{"formula": "CsKPdH₂", "sg": "I4mm", "xc": "WC", "effective mass of electrons [m_e]": 0.39}
{"formula": "ordered Hf₀.₄Zr₀.₂Ti₀.₄S₂", "sg": "C2/m", "case": "2D slab, 2 layers thick", "xc": "rev-vdW-DF2", "electron affinity (EA) [eV]": 5.83}